DFT results

DD-PBE0 on HSE06 geometries predicts that C on O's site next to a vacancy of O in HfO2 (space group Pca21) (charge +1, spin 1/2, on the O site with 4 Hf at a mean 2.18 Å and the O site with 4 Hf at a mean 2.18 Å, about C1 symmetry, nucleus: Hf with 6 O at 2.06 to 2.34 Å and 1 C at 2.44 Å, 2.44 Å from the atom with the most spin) (remark: this charge is never the stable one; the electron may be partly the host's own; the isotropic part lacks core polarization) has an isotropic ¹⁷⁷Hf hyperfine coupling a of 32.6 MHz and an axial ¹⁷⁷Hf hyperfine coupling b (A∥ = a + 2b) of 7.43 MHz.